[HSE06 on r²SCAN geometries] single In impurity in hydrogenated a-SiC with 42% H, defect charge +1, EF at mid-gap, mean over cells (lowest-energy site in each) (remark: not checked against measurements; the glass is a bond-switching model): solution energy (against a free In atom) = -0.19 eV
[HSE06 on r²SCAN geometries] an extra Cu atom in amorphous As2Se3, charge 0, mean over cells' lowest sites (remark: not checked against measurements; a learned potential made the glass; the guest binds to a flaw of the glass in some cells): solution energy (against a free Cu atom) = -3.00 eV
[r2SCAN] an extra Rb atom in amorphous SiO2, charge +1, Fermi level at mid-gap, mean over cells' lowest sites (remark: not checked against measurements; a learned potential made the glass): solution energy (against bulk Rb) = -2.51 eV, solution energy (against a free Rb atom) = -3.25 eV
[PBE0-D3(BJ) on r²SCAN+rVV10 geometries] TiSi2O6 in the amorphous state, one H2 molecule, most stable site in a single supercell, center 2.84 Å from the nearest unperturbed host atom, shortest guest–host distance d(H–O) = 2.82 Å (remark: not checked against measurements; a learned potential made the glass; bonds of the glass change; counted from a lower form of the glass): solution energy (from the free gas, negative if bound) = -0.15 eV